First-principles data

When the product complex of the gas-phase protolysis RhCp(CO)2 + N2H4 → Rh(NH2NH)(CO)2 + CpH (singlet) is calculated with ωB97X-D3(BJ), the ΔS(298 K, 1 bar) relative to separated reactants is -144.0 J/(mol K) and the sum of Hirshfeld charges on the atoms of the first reactant is 0.02 e.